DFT results

With r²SCAN, we obtain for ordered Rb0.25K0.75GaH [Pm] a cell parameter a of 7.466 Å, a lattice constant b of 4.716 Å, a c of 8.150 Å, a ρ_calc of 3.017 g/cm³ and a β angle of the conventional unit cell of 111.3 °.
With r²SCAN, we obtain for the Nb-Fe-Al compound NbFe2Al [P4/mmm] (remark: without LO-TO splitting) an ω_max(Γ) of 400 1/cm.
Measurements on MgSiP2 (I-42d) find a band gap of 2.03 eV (chalcopyrite). Calculations on chalcopyrite magnesium silicon phosphide with rSCAN yield a computed E_g of 1.6 eV.
Calculations on gamma′-tetracobalt nitride (at a pressure of 8 GPa) with vdW-DF2 yield a magnetization M of 1.2 Bohr magnetons per atom.